Calculated properties

| Crystal | Space group | Method | Calculated minimum vertical band gap [eV] |
|---|---|---|---|
| ZrGeO4 | Cmmm, No. 65 | PBE | 1.082 |